At the r2SCAN meta-GGA level, a neutral Sb monovacancy (7-fold site) in CaCu₆Sb₄ (calcium copper antimonide) (P3) (33-atom cell) shows an average displacement of first-nearest-neighbor atoms away from the defect site of 0.060 Å and a maximum atomic displacement in the host lattice of 0.340 Å. According to PET-OMat-S (machine-learned potential), an As-for-Sn substitution in ordered Sn₀.₂₅Ge₀.₃₇₅Si₀.₃₇₅ (Amm2) (1 in 8) has a substitution energy of 0.0 eV. According to r2SCAN meta-GGA, wurtzite HgS (P63mc) has a length of lattice vector a of 4.201 Å, a c lattice constant of 6.855 Å, a ρ_calc of 7.374 g/cm^3, an average distance from each atom to its closest neighbor of 2.569 Å and an average distance from Hg to its 4 nearest neighbors of 2.572 Å. When HgS (phase not stated) is measured, the density is 8.1 g/cm³ (given as specific gravity). According to r²SCAN+D3(BJ), Zn substituting for Ga in a sheet of GaBNP (1 in 8) has a substitution energy of 1.4 eV. At the r²SCAN+rVV10 level, the (110) surface of YAg2Al (Fm-3m) (9.5 Å film) shows a D(E) averaged from about 0.2 eV below to about 0.2 eV above E_F of 0.516 states/eV per atom. At the r2SCAN meta-GGA level, the La-Ir-Zn compound La₅Ir₂Zn₅ (C2/m) shows a D(E) averaged from about 0.4 eV below to about 0.4 eV above E_F of 0.812 states/eV per atom. According to GAM, Cd substituting for Mg in MgMnSn (P4/nmm) (1 in 8) has a D(E) averaged from about 0.4 eV below to about 0.4 eV above E_F of 0.571 states/eV per atom, a spin polarization near the Fermi level of -39.60 %, a net spin magnetic moment per cell of 30.28 μ_B and a maximum site-projected spin moment of 3.808 μ_B. At the SevenNet-l3i5 (machine-learned potential) level, ordered SnNi₂Se₀.₅S₂.₅ (Cm) (remark: doubtful: it relaxed to a cell whose proportions differ from the given one's by over 8%) shows a polycrystalline shear wave velocity of 1.959 km s⁻¹ and a θ_D^el of 244.8 K. According to DFT (PBEsol), BaLa2Zn3 (P4/mmm) has a formation enthalpy of -0.2 eV/atom. According to PET-OMAD-S+D3(BJ) (machine-learned potential), a neutral Be-on-Zn antisite in MgBeZnTe₃ (magnesium beryllium zinc telluride) (P3m1) (24-atom cell, from the pure elements) has a defect formation enthalpy ΔH_f of 0.1 eV. According to HSE06+D3, SnPtS₂Se₂ (Cm) has a length of lattice vector a of 13.31 Å, a b of 3.667 Å, a c lattice constant of 6.331 Å, a ρ_calc of 6.500 g/cm^3, an average distance from each atom to its closest neighbor of 2.457 Å and a β angle of the conventional unit cell of 117.6 degrees. According to vdW-DF3-opt2, a neutral W-on-Ta antisite in TaNb2WSe8 (Pmm2) (48-atom cell) has a D(E) averaged from about 0.4 eV below to about 0.4 eV above E_F of 0.539 states/eV per atom.